DFT results

crystal	case	functional	remark	calculated majority-channel V d gap-level centroid, E − E_VBM [eV]	calculated bottom of the majority-spin V d level in the gap, above the valence band edge [eV]	calculated upper band edge of the in-gap V d level (majority spin) above the VB edge [eV]	occupation of the majority-spin V d level in the band gap [%]	share on V of the majority-spin V d level in the gap [%]
HfS₂ (P-3m1) with 2.08% V substitution for Hf (3.1×10²⁰ cm⁻³)	non-SOC calculation, bulk layered phase, ordered array of charge-neutral dopants, undoped lattice constants from r2SCAN+rVV10	r²SCAN on r²SCAN+rVV10 geometries	not checked against measurements	0.57	0.54	0.59	0.0	78